1. YCrO4 in P21/c: r2SCAN+U calculated least direct gap 0.57 eV
2. K3AuSe13 in P2/c: HSE06 hybrid DFT calculated least direct gap 1.50 eV, calculated band gap with spin-orbit coupling 1.38 eV, calculated least direct gap with spin-orbit coupling 1.51 eV
3. MgNiRhO4 (magnesium nickel rhodium oxide) in Imma: HSE06 hybrid DFT calculated least direct gap 0.09 eV
4. Hg4GeS6 in Cc: r2SCAN+rVV10 calculated least direct gap 0.56 eV, calculated band gap with spin-orbit coupling 0.55 eV
5. Li2Sr2Al(PO4)3 in P21/c: HSE06 hybrid DFT calculated least direct gap 7.42 eV, calculated band gap with spin-orbit coupling 7.42 eV
6. beta-lithium aluminum hydride: r2SCAN+rVV10 calculated least direct gap 4.47 eV
7. C14H10IN in Cc: HSE06 hybrid DFT calculated least direct gap 4.22 eV, calculated band gap with spin-orbit coupling 4.12 eV, calculated least direct gap with spin-orbit coupling 4.20 eV
8. Ba4Pd3O9 (barium palladium oxide) in P1: HSE06 hybrid DFT calculated least direct gap 3.12 eV, calculated band gap with spin-orbit coupling 2.99 eV
9. Rb3Li2NpCl9 in P-3m1: r2SCAN+rVV10 calculated least direct gap 1.78 eV, calculated band gap with spin-orbit coupling 1.61 eV
10. Tl2NiHfO6 (thallium nickel hafnium oxide) in R3: HSE06 hybrid DFT calculated least direct gap 2.03 eV, calculated band gap with spin-orbit coupling 1.81 eV
11. YSbO4 in P-1: HSE06 hybrid DFT calculated least direct gap 4.43 eV, calculated band gap with spin-orbit coupling 4.35 eV, calculated least direct gap with spin-orbit coupling 4.43 eV
12. LaYbS3 (lanthanum ytterbium sulfide) in Pnma: HSE06 hybrid DFT calculated least direct gap 2.08 eV